Simulation summary

r2SCAN run on MgZn2O3 (Imm2), (010) surface finished: ionization potential (IP) = 6.27 eV
r²SCAN+rVV10 run on CdTe2 (Pnnm), (101) surface finished: ionization potential (IP) = 4.95 eV
r²SCAN+rVV10 run on (0 1 0) Zn7(CN2)6(OH)F surface (Cm) finished: ionization potential (IP) = 5.89 eV
r²SCAN+rVV10 run on (1 0 0) PdPS surface (Pbcn) finished: ionization potential (IP) = 5.89 eV